Simulation summary

bixbyite Y₂O₃, N on the O site, charge +3, spin 1, about C1 symmetry, nucleus: Y with 5 O at 2.15 to 2.38 Å and 1 N at 2.45 Å, 2.45 Å from the atom with the most spin by PBEsol on HSE06 geometries (remark: this charge is never the stable one; the isotropic part lacks core polarization) => isotropic hyperfine constant a of yttrium-89 2.57 MHz, anisotropic ⁸⁹Y hyperfine parameter b (A∥ = a + 2b) -2.44 MHz
SiO₂ (amorphous, surface OH: 4.1 nm⁻²), band of the Si-H stretch of SiH bonded to two Cl and O (one mode per cell) at the reacting site before the step O-SiHCl2* + H2O → O-SiHCl(OH)* + HCl (earlier: SiHCl3 binds at O-H and loses Cl as HCl), in-plane cell area of 1.5 nm² by rev-vdW-DF2 (remark: not checked against measurements; one small patch, and a learned potential made the glass) => infrared band strength per cell for out-of-plane polarisation 8.2 km/mol
imidazole adsorbed on bare Cu(111), coverage 1.14 per nm², intact by r2SCAN+rVV10 (remark: this method missed its lab check) => adsorption energy, defined as E(adsorbate/surface) − E(surface) − E(free adsorbate) -1.03 eV
NiAl (space group Pm-3m, no. 221), freestanding 1.82-nm-thick (110)-oriented thin film, slab of 9 atomic layers, ordered F adlayer (8.6 atoms/nm²) on the top surface by RPBE on rescaled r2SCAN geometries (remark: not checked against measurements) => adsorption energy per F atom relative to ½ F₂ (negative = bound, no ZPE) -3.45 eV
the reaction NH* → H* + N* on Al-terminated Al3Ti(110) by RPBE//rev-vdW-DF2 => forward barrier Ea,fwd, referenced to the adsorbed reactant 1.39 eV
adsorbed CHCHCHC(CH)CHC on Ru(0001) with preadsorbed O at 3.9 atoms/nm², in-plane cell area 1.02 nm² by r2SCAN+rVV10//rev-vdW-DF2 (remark: the same calculation in rev-vdW-DF2 missed its lab check on clean surfaces; the layer rearranges into a higher form than its reference, and a lower one may exist) => formation energy w.r.t. CH₄(g) + H₂(g) 7.76 eV, ΔE_ads relative to the clean surface (positive = weaker adsorption) 1.25 eV
rutile SnO2 (space group P42/mnm), S on O's site by r2SCAN with HSE06 band edges (remark: a further charge may be stable) => highest thermodynamically stable charge state 6 e, q_min (lowest stable charge state) 0.00 e
reaction Ti(N(CH3)2)2(NH3)Cl* → Ti(N(CH3)2)2(NH2)Cl* + H* on N/Ti-terminated TiN(100) by rev-vdW-DF2 (remark: this method puts whole depositions too far uphill) => reaction energy for separately adsorbed reactants and products -0.65 eV
Hf₃Nb₂Ga₃ (space group P6₃/mcm, no. 193), relaxed using the r2SCAN functional by PBEsol + Boltzmann transport with a constant mean free path (remark: the same calculation in r2SCAN missed its lab check) => apparent carrier concentration from the magnitude of the mean Hall coefficient at 295 K 0.863 ×10²² cm⁻³, Hall mobility per nanometre of carrier mean free path (T = 295 K) 2.29 cm²/Vs
gaseous PtHMe3⁻, doublet, anion of: hydridotrimethylplatinum by ωB97X-D3(BJ) => E_ZPE 3.069 eV
tetragonal (P42/nmc) ZrO2 with Y on 6.25% of the cation sites and compensating vacancies on 1.56% of the O sites, clamped to the polar phase's (111) plane at -1% biaxial strain, in its own lowest orientation, one quasi-random Zr30Y2O63 cell by HSE06 on r2SCAN+rVV10 geometries (remark: not checked against measurements) => calculated bandgap (counting any defect levels) 5.66 eV
alpha-Al₂O₃, H–H defect pair (Hᵢ–Hᵢ), charge -1, spin 1/2, about C1 symmetry, nucleus: H with 2 Al at 1.65 Å, part of the defect, 5.11 Å from the atom with the most spin by HSE (remark: this charge is never the stable one) => ¹H HFC Axx (principal value of smallest magnitude) -0.36 MHz, ¹H principal hyperfine coupling constant (intermediate in magnitude) -0.52 MHz, ¹H A-tensor principal component of greatest magnitude 1.25 MHz
4H-SiC(0001), with one H on each top Si atom, reaction Si-H* + Si2Cl6 → Si-Si(SiCl3)Cl2* + HCl (ligand exchange on a hydrogen-ended surface; SiCl3 = trichlorosilyl), in-plane supercell area of 0.98 nm² by r2SCAN+rVV10 (remark: on the hexagonally stacked one of this polytype's two terraces) => zero-point correction to the barrier height measured from the adsorbed reactants -0.14 eV, ΔE_ZPE of the TS, referenced to infinitely separated reactants -0.13 eV, zero-point vibrational energy (ZPVE) correction to the adsorption energy prior to reaction 0.01 eV, ZPE(separated products) − ZPE(separated reactants) -0.08 eV
Y-doped wurtzite Al₀.₆₇Sc₀.₃₃N with Y on 4.17% of cation sites, zero stress, one Al₃₀Sc₁₆Y₂N₄₈ SQS supercell, coherent switching path through the planar layered-hexagonal structure by GGA-PBEsol (remark: not checked against measurements) => switching barrier Eb 57.7 meV per formula unit, relative energy of the reversed state (initial state = 0, dopants not redistributed) 1.6 meV per formula unit
reaction Mo(CH2CHCH2)Cp(CO)2* → Mo(cyclo[CCHCHCHCH])(CH2CHCH2)(CO)2* + H* on Mo(110) by optB88-vdW//rev-vdW-DF2 (remark: this method puts whole depositions too far uphill) => reaction energy for separately adsorbed reactants and products -0.69 eV
gas-phase reaction ScCl2(NEt2) → ScCl2 + NEt2 by a collision-limit estimate on PBE0-D3(BJ) (remark: not checked against measurements) => log10 of the upper limit to the high-pressure-limit rate constant (s⁻¹) at 200 °C -20.6, log10 of the upper limit to the high-pressure-limit rate constant (s⁻¹) at 300 °C -13.6, log10 of the upper limit to the high-pressure-limit rate constant (s⁻¹) at 400 °C -8.7
SiCl₂CH₃/TiSi(210) (Si termination, lattice parameters b < c < a) by rev-vdW-DF2 => shortest interfacial Si–Ti bond, adsorbate Si to surface Ti 2.50 Å, shortest interfacial Cl–Ti bond, adsorbate Cl to surface Ti 2.52 Å, C-H bond length of the adsorbed species 1.10 Å, C-Si bond length of the adsorbed species 1.89 Å, longest silicon-chlorine bond length in the adsorbate 2.29 Å
amorphous MoO₃ surface bearing 4.1 OH groups per square nanometer, a model of the native oxide on Mo metal, tricarbonyl(cycloheptatriene)molybdenum adsorbed, A = 1.46 nm² per cell by transition-state theory on rev-vdW-DF2//r2SCAN+rVV10 (remark: not checked against measurements; an electron probably moves on adsorption; one patch of a glass that a learned potential made) => Arrhenius activation energy Ea,des for desorption of the intact molecule, T = 250 °C 0.88 eV, log10 k_des (k_des in s⁻¹) for desorption of the intact molecule at 150 °C 7.7, log10 k_des (k_des in s⁻¹) for desorption of the intact molecule at 250 °C 9.8, log10 k_des (k_des in s⁻¹) for desorption of the intact molecule at 350 °C 11.1, log10 k_des (k_des in s⁻¹) for desorption of the intact molecule at 450 °C 12.0
single gas-phase pair of neutral Mn and Ba atoms, lowest electronic state found, unrestricted calculation by scalar-relativistic r2SCAN => spin-squared expectation value ⟨S²⟩ at 0.3 Å 0.75, spin-squared expectation value ⟨S²⟩ at 0.35 Å 3.76, spin-squared expectation value ⟨S²⟩ at 0.4 Å 1.76, spin-squared expectation value ⟨S²⟩ at 0.45 Å 0.75, spin-squared expectation value ⟨S²⟩ at 0.5 Å 0.76, spin-squared expectation value ⟨S²⟩ at 0.6 Å 0.76
HfZrO4 (space group Pc), C on O's site next to a vacancy of O, polar orthorhombic phase, Hf and Zr in alternate (001) planes, charge +1, spin 1/2, on the O site with 2 Hf and 2 Zr at a mean 2.19 Å and the O site with 2 Hf and 2 Zr at a mean 2.19 Å, about C1 symmetry, nucleus: O with 2 Hf at 2.04 to 2.13 Å and 1 Zr at 2.14 Å, 2.84 Å from the atom with the most spin by r2SCAN on HSE06 geometries (remark: this charge is never the stable one; in a test radical the isotropic part was over 25% off the all-electron value) => a_iso(¹⁷O) -11.1 MHz, oxygen-17 anisotropic hyperfine constant b, defined by A∥ = a + 2b -6.02 MHz
the gas-phase reaction Y(acnac)3 → Y(acnac)2 + acnac, acnac: 4-methylamino-3-penten-2-onato by PBE0-D3(BJ) (remark: not checked against measurements; the functionals disagree widely) => enthalpy of bond dissociation at 298 K 454.3 kJ/mol, reaction entropy ΔSr (298 K, 1 bar) 218 J/(mol K)
PdAl (space group P2₁3, no. 198), (201) slab, outer planes as cut: Pd/Pd/Al/Al at depths of 0.0/0.2/0.4/0.7 Å by r2SCAN+rVV10//rev-vdW-DF2 (remark: not checked against measurements) => surface formation energy 2.20 J m⁻²
ZnO, Rh on the Zn site, spin state with total moment 1 μB for defect charge +2 and 2 μB for defect charge +1 by DD-r2SCAN (remark: such values missed their lab check) => vertical emission energy for radiative electron capture at charge state +2 1.23 eV, vertical photoionization energy for electron emission from charge state +1 3.28 eV, Eem^vert (h⁺ capture, initial q = +1) 0.07 eV, vertical excitation energy from the VBM to the defect level, initial charge state +2 2.12 eV
CH₃CH₂CH₂ on Co(0001) by r2SCAN+rVV10//rev-vdW-DF2 (remark: the same calculation in rev-vdW-DF2 missed its lab check) => formation energy w.r.t. CH₄(g) + H₂(g) 1.55 eV
an isolated pair of neutral C and Lu atoms, lowest electronic state found, relative to the separate atoms by scalar-relativistic PBE0 (remark: not checked against measurements) => interatomic potential at 0.5 Å 647.5 eV, interatomic potential at 0.6 Å 360.3 eV, interatomic potential at 0.7 Å 206.7 eV, interatomic potential at 0.8 Å 118.6 eV, interatomic potential at 0.9 Å 67.87 eV, interatomic potential at 1 Å 38.85 eV
InGaZnO₄ (amorphous, quench rate = 3 K/ps), Zn atom (bonded to 4 O; 3.33 Å from the defect) at an O vacancy (charge 0; the missing O was bonded to 3 Ga; nearest metals Ga at 1.7 Å, Ga at 1.9 Å, Ga at 2.4 Å, Ga at 2.8 Å and Zn at 3.3 Å) by LAK on r2SCAN geometries (remark: such values missed their lab check; a learned potential made the glass) => ⁶⁷Zn quadrupolar coupling constant C_Q 17.2 MHz
Si–C cleavage reaction of Si(OH)₃-CH₂SiH₃ (a cluster modeling SiC or SiCO) with HF in water, 4 extra explicit H2O, [etchant] = 1 M, dissociative mechanism by LC-ωPBE-D3(BJ)/SMD//B3LYP-D4 (remark: this method missed its lab check) => ΔG‡(25 °C, largest rise from reactants or any earlier minimum) 160.2 kJ/mol, lg(k/s⁻¹) per bond from Eyring theory at 25 °C and c(etchant) = 1 mol/L -15.3
clean amorphous HfO₂ surface, etch step F2(g) → 2 F (together on 1 Hf) (F2 breaking its F-F bond), surface area of 1.19 nm² per cell by RPBE//r2SCAN+rVV10 (remark: not checked against measurements; one patch of a glass that a learned potential made) => energy of reaction, separated reactants to product -3.01 eV
amorphous Ga-Zn oxide (Ga:Zn = 1:5), O atom (bonded to 4 Zn; 3.13 Å from the defect) at an O vacancy (charge 0; the missing O was bonded to 4 Zn; nearest metals Zn at 1.6 Å, Zn at 1.7 Å, Zn at 1.7 Å, Zn at 1.9 Å and Zn at 3.7 Å) by HSE06 on r2SCAN geometries (remark: such values missed their lab check; a learned potential made the glass; the sign means little, as η is near 1) => ¹⁷O NMR quadrupolar coupling parameter C_Q -2.09 MHz
H₂ interstitial in amorphous In-Zn oxide with a cation ratio of In:Zn = 5:1, average over sites adjacent to voids by r2SCAN + transition-state theory (remark: a learned potential made the glass; not checked against measurements) => log10 hop frequency per second over the lowest barrier taking H₂ to one H bonded to a metal plus a hydroxyl, charge 0, 100 °C 4.2, log10 hop frequency per second over the lowest barrier taking H₂ to one H bonded to a metal plus a hydroxyl, charge 0, 250 °C 6.6, log10 hop frequency per second over the lowest barrier taking H₂ to one H bonded to a metal plus a hydroxyl, charge 0, 400 °C 7.9
ferroelectric o-phase (Pca21) Hf₀.₅Zr₀.₅O₂ (001) layer between two grounded O-terminated RuO₂ (100) contacts, 4 cation planes thick, ordered alloy, rutile RuO2 strained to fit the film, abrupt single-domain model, polarization counted from cubic fluorite, polarity named as it started, planes counted from the interface that the polarization points away from by r2SCAN+rVV10 (remark: not checked against measurements; the film distorted out of its phase) => out-of-plane polar cation–anion displacement δz in cation plane 2 -0.04 Å, out-of-plane polar cation–anion displacement δz in cation plane 3 0.10 Å
GaAs (space group F-43m), recoiling As atom, bonded to 4 Ga, 144-atom cell at 0 K, kicked along [0.75 0.4 1], 54° from pointing at a bonded neighbour, on a line that passes 1.3 Å from the As atom 3.8 Å ahead, one trajectory after a recoil of 14.3 eV by r2SCAN molecular dynamics => PKA kinetic energy at t = 6.74 fs 13.56 eV, PKA kinetic energy at t = 8.64 fs 13.17 eV, PKA kinetic energy at t = 12.54 fs 12.28 eV, PKA kinetic energy at t = 18.65 fs 11.01 eV, PKA kinetic energy at t = 27.3 fs 9.75 eV, PKA kinetic energy at t = 41.61 fs 6.79 eV